Simulation summary

According to r2SCAN+rVV10, the etch step (*Ge)GeH(OH)2 + H2O(g) → *GeH + GeH(OH)3(g) (H2O breaking the last Ge-Ge back bond) on H-terminated Ge(111) (one H per surface Ge atom) (supercell cross-section 1.25 nm²) has a Ge-O distance at the transition state (a bond that the reaction forms) of 1.96 Å, a Ge-H distance at the transition state (a bond that the reaction forms) of 2.17 Å, a O-H distance at the transition state (a bond that the reaction breaks) of 1.04 Å and a Ge-Ge distance at the transition state (a bond that the reaction breaks) of 3.24 Å.